P2 adsorbed on Ru/Si-terminated CsCl-type RuSi(110) / rev-vdW-DF2 / d(P_ads–Si_surf), shortest: 2.30 angstrom / d(P_ads–Ru_surf), shortest: 2.45 angstrom / adsorbate P–P bond length: 2.45 angstrom